formula & symmetry & system & functional & remark & result \\
\hline
Ga3SeS2 & Cm & 2D sheet, 2 layers thick & rVV10 & doubtful & ionization potential 5.62 eV \\
YZr3C2S2 & P3m1 & substitutional P impurity at the C site (P_C) (next to 6 Zr), 1-in-8 replacement & N12 & doubtful: it includes the strain energy of another functional's geometry & substitution energy -0.56 eV \\
Ni3ZnAl2 & P4/mmm & - & PBEsol & - & elastic constant C33 195.9 GPa; elastic constant C44 125.2 GPa; Poisson's ratio (Hill average) 0.335 \\
ordered MgS0.5Te0.5 & R3m & - & PBEsol & - & volume 27.5 Å³/atom \\
Hg2Zn2S3Te & Pm & Sb substituting for Te (next to 3 Hg and 1 Zn), 1 in 4 & r2SCAN & doubtful & net spin moment of the cell 0.111 μB; largest spin moment on one atom 0.024 μB \\
Sn2Ge3SiN8 & R3m & - & r2SCAN & - & theoretical widest gap near the Fermi level 1.999 eV; theoretical gap between filled and empty levels 1.999 eV \\
Cd3Hg5O8 & P1 & - & rev-vdW-DF2 & doubtful & hole mass (harmonic mean over directions) 1.401 m_e \\
YMnFeGe2 & - & slab model of the (100) surface, t ≈ 8 Å, outermost Mn atoms replaced with Cu & HSE06 & - & theoretical band gap 0.00 eV \\